First-principles data

Calculations on monoclinic ScGa$_2$AlN$_4$ (Cm) with SevenNet-l3i5 (machine-learned potential) yield a bulk elastic modulus of 207 GPa.